DFT results

compound	case	method	remark	result
Ti substituting for one Si atom 0.3 Å below the Si-terminated (021) surface of TiSi₂ in the C49 structure	axes labelled so that a < c < b	rev-vdW-DF2	this method missed its lab check on pure metals; the real surface would probably be partly covered by its own adatoms	substitution energy of Ti for Si relative to bulk Ti and bulk Si 0.73 eV; segregation energy relative to the equivalent site 5.1 Å below the surface (negative if this site is favored) -0.49 eV
Ru_Mo in MoSi₂(110) (tetragonal, Mo/Si termination, site depth 4.6 Å)	-	rev-vdW-DF2	this method missed its lab check on pure metals	substitution energy of Ru for Mo relative to bulk Ru and bulk Mo 0.37 eV